Computed values

crystal; case; theory; remark; vertical level position in the gap measured from EV, charge change +1 to 0 [eV]; EC − Et, vertical transition +1 → 0 [eV]
amorphous ZrO2; interstitial Br, mean over sites; HSE06; "this method missed its lab check; a learned potential made the glass; only 3 of 6 sites gave a value"; 5.02; 0.14